According to r2SCAN+rVV10, the (110) facet of Y2CuGe3 (No. 69) has a surface energy per unit area of 1.1 J m⁻².